Calculated properties

r²SCAN predicts that an amorphous SiO2/HfO2 gate stack with 50% Ga–50% Sn oxide dipole layer (remark: a learned potential made the glass) has a ΔVt of 0.035 V, a thickness increase of 2.43 Å and an E_form per cation w.r.t. crystalline oxide of 0.567 eV.
r²SCAN gives an amorphous SiO2/HfO2 gate stack with 50% Gd–50% Nb oxide dipole layer (remark: a learned potential made the glass) a ΔVt of -0.213 V, a thickness increase of 3.03 Å and an E_form per cation w.r.t. crystalline oxide of -0.176 eV.
r²SCAN predicts that amorphous SiO2/HfO2 with an oxide layer of 75% In and 25% Ho (remark: a learned potential made the glass) has a ΔVt of -0.193 V, a thickness increase of 2.42 Å and an E_form per cation w.r.t. crystalline oxide of 0.260 eV.
r²SCAN gives an amorphous SiO2/HfO2 gate stack with 75% Nb–25% Al oxide dipole layer (remark: a learned potential made the glass) a ΔVt of -0.023 V, a thickness increase of 3.06 Å and an E_form per cation w.r.t. crystalline oxide of 0.061 eV.
r²SCAN gives an amorphous SiO2/HfO2 gate stack with 75% Yb–25% Nb oxide dipole layer (remark: a learned potential made the glass) a ΔVt of -0.203 V, a thickness increase of 2.69 Å and an E_form per cation w.r.t. crystalline oxide of 0.063 eV.
r²SCAN predicts that an amorphous SiO2/HfO2 gate stack with 75% B–25% Na oxide dipole layer (remark: a learned potential made the glass) has a ΔVt of -0.814 V, a thickness increase of 2.06 Å and an E_form per cation w.r.t. crystalline oxide of -0.379 eV.
r²SCAN gives an amorphous SiO2/HfO2 gate stack with 75% Be–25% Ti oxide dipole layer (remark: a learned potential made the glass) a ΔVt of 0.125 V, a thickness increase of 1.45 Å and an E_form per cation w.r.t. crystalline oxide of 0.411 eV.
r²SCAN gives amorphous SiO2/HfO2 with an oxide layer of 50% Lu and 50% Sc (remark: a learned potential made the glass) a ΔVt of -0.151 V, a thickness increase of 2.30 Å and an E_form per cation w.r.t. crystalline oxide of 0.236 eV.
r²SCAN predicts that an amorphous SiO2/HfO2 gate stack with 50% Ba–50% Lu oxide dipole layer (remark: a learned potential made the glass) has a ΔVt of -0.999 V, a thickness increase of 2.82 Å and an E_form per cation w.r.t. crystalline oxide of -0.680 eV.
r²SCAN predicts that the a-SiO2/a-HfO2 interface with LuO_x interlayer (remark: a learned potential made the glass) has a ΔVt of -0.252 V, a thickness increase of 2.47 Å and an E_form per cation w.r.t. crystalline oxide of 0.138 eV.
r²SCAN gives an amorphous SiO2/HfO2 gate stack with 75% Y–25% Li oxide dipole layer (remark: a learned potential made the glass) a ΔVt of -0.529 V, a thickness increase of 2.15 Å and an E_form per cation w.r.t. crystalline oxide of -0.243 eV.
r²SCAN gives an amorphous SiO2/HfO2 gate stack with 75% Ga–25% W oxide dipole layer (remark: a learned potential made the glass) a ΔVt of 0.185 V, a thickness increase of 2.66 Å and an E_form per cation w.r.t. crystalline oxide of 0.264 eV.